Calculated properties

We ran hybrid DFT (HSE06) on Cd5Hg3S8 (cadmium mercury sulfide) (P3m1, no. 156) ((0001)-plane biaxial strain: -3%) and found that its calculated smallest direct gap is 1.179 eV, its energy relative to the unstrained cell is 14.44 meV/atom and its mean in-plane stress, positive in tension is -3.025 GPa.
We ran mTASK on BaBi2O6 (barium bismuth oxide) (P-31m, no. 162) and found that its electron effective mass is 0.65 m_e.
We ran vdW-DF-cx on Ge2As2Te5 (P-3m1, no. 164) (-2.25% uniaxial deformation along [11-20], cell otherwise fixed) (remark: doubtful: the gap is so narrow that the bands may be crossed or inverted) and found that its calculated smallest direct gap is 0.172 eV.
When intermetallic Au2Ag5 (C2/m, no. 12) is calculated with DFT (PBEsol), the bulk modulus is 134 GPa.
When B1 PbTe is calculated with hybrid DFT (HSE06), the calculated band gap is 1.2 eV. Experiment gives it a band gap of 0.31 eV (cubic, 298 K).
When MgHgS2 (P3m1) is calculated with DFT (PBEsol), the volume is 24 Å³/atom.
We ran DFT (r2SCAN) on NaInGeO4 (I-4, no. 82) and found that its static dielectric constant is 6.
We ran vdW-DF-cx on SrAgZnGa2 (I-4m2) and found that its density of states within about 0.2 eV of the Fermi level is 0.440 states/eV per atom.
When SrCd2F6 (strontium cadmium fluoride) (P-31m, no. 162) is calculated with PET-MAD-S 1.6+D3(BJ) (machine-learned potential), the lowest optical phonon at the zone centre (negative if imaginary) is 42.94 cm⁻¹.
We ran rVV10 on Bi4TeSe5 (Cm, no. 8) and found that its formation energy is -0.4 eV/atom.
When ZrSn7O16 (P1) is calculated with DFT (LDA) (remark: doubtful: it includes the strain energy of another functional's geometry), the formation energy is -2.2 eV/atom.
When Y6InSnC2 (yttrium indium tin carbide) (Fm-3m, no. 225) is calculated with DFT (r2SCAN) (remark: without LO-TO splitting), the highest zone-center phonon is 488 cm-1.
When K2NaGaI4 (potassium sodium gallium iodide) (P2/m, no. 10) is calculated with PET-OMat-S (machine-learned potential), the lowest optical phonon at the zone centre (negative if imaginary) is 30.92 cm⁻¹.
We ran DFT (PBEsol) on Cs2MgCl4 (cesium magnesium chloride) (I4/mmm, no. 139) (same cell size and shape as Cs2CdCl4) and found that its calculated smallest direct gap is 4.795 eV.
We ran optB86b-vdW on Pb3CdTe4 (lead cadmium telluride) (C2/m, no. 12) and found that its electron effective mass is 0.16 m_e.
We ran DFT (PBEsol) on Cu2SiS2Se (Imm2, no. 44) (remark: without LO-TO splitting) and found that its highest zone-center phonon is 532 cm-1.
We ran EAM (force field) on L10 NiFe (shear strain of +1.2% between the [001] and [100] directions) and found that its lowest optical phonon at the zone centre (negative if imaginary) is 199.0 cm⁻¹.
We ran DFT (r2SCAN) on Sc4HfZrN4 (scandium hafnium zirconium nitride) (C2/m, no. 12) and found that its density of states within about 0.4 eV of the Fermi level is 0.452 states/eV per atom, its highest zone-centre vibration of the computed cell is 532.6 cm⁻¹ and its energy of mixing from Sc2ZrN2 and Sc2HfN2 in the Immm structure is -0.615 meV/atom.
We ran DFT (r2SCAN) on Sc2S3 (R-3c) and found that its calculated band gap is 1.9 eV. In the lab, Sc2S3 (Fddd) shows a band gap of 2.78 eV.
When Cd6SeS5 (P-62m, no. 189) is calculated with DFT (r2SCAN), the formation energy is -0.7 eV/atom.
When intermetallic NbNiSn (F-43m, no. 216) is calculated with MACE-MPA-0 (machine-learned potential), the lowest optical phonon at the zone centre (negative if imaginary) is 194.9 cm⁻¹.
We ran vdW-DF2 on InS (indium sulfide) (Pnnm, no. 58) ((001)-plane biaxial strain: +1%) and found that its energy relative to the unstrained cell is 0.978 meV/atom and its mean in-plane stress, positive in tension is 0.617 GPa.
We ran MACE-MPA-0 (machine-learned potential) on intermetallic CoGa2 (P4/mmm, no. 123) and found that its shear modulus (Hill average) is 64.34 GPa, its Young's modulus (Hill average) is 164.7 GPa, its elastic constant C11 is 251.2 GPa, its elastic constant C12 is 41.89 GPa, its elastic constant C13 is 67.46 GPa and its elastic constant C33 is 271.6 GPa.
When Ge2SiN4 (Imma, no. 74) ((001)-plane biaxial strain: -2.25%) is calculated with PBE0, the calculated smallest direct gap is 4.534 eV.